Computed values

We ran GGA-PBEsol on LuInOSe2 in P4/nmm (on the lattice of LaInOSe2) (remark: without LO-TO splitting) and found that its highest optical phonon frequency at Γ is 428 1/cm.
We ran PET-OMAD-S (machine-learned potential) on K2MgGeTe4 in I-42m, No. 121 (on the lattice of K2MgSnTe4) and found that its lowest ω_opt(Γ) (< 0 if imaginary) is 48.00 1/cm.